Calculations on atomic phosphorus incorporated interstitially in tetragonal WSi₂ just below its Si-terminated (112) facet (1.2 P atoms/nm², most stable site up to 2.15 Å deep) with rev-vdW-DF2 (remark: a host atom moved far off its site; metastable, as a structure with a displaced host atom lies over 1 eV lower) yield a z(P) − z(top atoms of clean surface) of -1.90 Å, a shortest d(P–Si) of 2.20 Å, a shortest d(P–W) of 2.27 Å and a q_Bader(P) of -1.37 e.
With rev-vdW-DF2, we obtain for interstitial phosphorus just below the scandium-terminated (010) surface of ScSi (axes c < a < b, 1.7 P atoms/nm², most stable site 2.15 to 4.3 Å deep) a z(P) − z(top atoms of clean surface) of -3.32 Å, a shortest d(P–Si) of 2.33 Å, a shortest d(P–Sc) of 2.38 Å and a q_Bader(P) of -1.59 e.